DFT results

At the r²SCAN level, BaCa4Mg (space group P4/mmm, tetragonal) shows a crystallographic density D_x of 2.08 g/cc. At the r²SCAN level, PdHfF6 (space group Fm-3m, cubic) shows a crystallographic density D_x of 4.59 g/cc. At the r²SCAN level, LiBa4Pu3O12 (space group C2/m, monoclinic) shows a crystallographic density D_x of 7.62 g/cc. According to r2SCAN+U, Sr2CoSbO6 (space group C2/m, monoclinic) has a crystallographic density D_x of 6.06 g/cc. At the r2SCAN+U level, Ba2UCmO6 (space group Fm-3m, cubic) shows a crystallographic density D_x of 8.12 g/cc and a total magnetization of 8 μB per formula unit. At the r²SCAN level, Tb2Co7B3 (space group P6/mmm, hexagonal) shows a crystallographic density D_x of 9.17 g/cc. At the r²SCAN level, SrLa2Fe6Si6 (space group I4/mmm, tetragonal) shows a crystallographic density D_x of 5.56 g/cc. At the r²SCAN level, CaSnO3 (space group R-3c, rhombohedral) shows a crystallographic density D_x of 5.48 g/cc. When CaSnO3 (perovskite type, Pnma) is measured, the density is 5.572 g/cm³ (X-ray cell volume).